{"compound": "Sn₃SeTe₂", "space_group": "P3m1, trigonal", "system": "P3m1 ordering, 33% unlike pairs", "method": "PBEsol", "ρ_calc [g/cm³]": 6.543, "mean nearest-neighbor separation [angstrom]": 3.055}
{"compound": "MnNiZn₆", "space_group": "Fm3̄m, cubic", "method": "r2SCAN", "remark": "not the ground state", "ρ_calc [g/cm³]": 7.942, "mean nearest-neighbor separation [angstrom]": 2.654, "lattice constant a [angstrom]": 7.507, "⟨d⟩ from the Ni site to its 12 NNs [angstrom]": 2.654}